Calculated properties

r²SCAN with HSE06 band edges predicts that an O_i center in In2Ti2O7 (space group No. 12) (defect formation energy minimized over growth conditions) (remark: further charges may be stable) has a formation energy at the VBM for charge state +2 of 0.21 eV, a formation energy at the VBM for charge state +1 of 1.05 eV, a formation energy at the VBM for charge state 0 of 2.21 eV, a formation energy at the VBM for charge state -1 of 4.92 eV and a formation energy at the VBM for charge state -2 of 7.57 eV.
r²SCAN+rVV10 with HSE06 band edges predicts that Pm on Pt's site in PtTeSe4 (space group C2/m) (in the growth that favours it most) has a formation energy at the VBM for charge state 0 of 0.84 eV and a formation energy at the VBM for charge state -1 of 0.85 eV.
r²SCAN+rVV10 with HSE06 band edges predicts that a Co_Zn center in ZnTe (space group No. 186) (2b site (1/3, 2/3, 0.12), under the growth conditions most favorable for the defect) (remark: further charges may be stable) has a formation energy at the VBM for charge state 0 of 0.37 eV and a formation energy at the VBM for charge state -1 of 1.75 eV.
r²SCAN with HSE06 band edges gives Er on Ca's site in CaMg3GeN4 (space group Cm) (in equilibrium with the phases into which the crystal would decompose) (remark: further charges may be stable) a formation energy at the VBM for charge state +1 of -0.31 eV.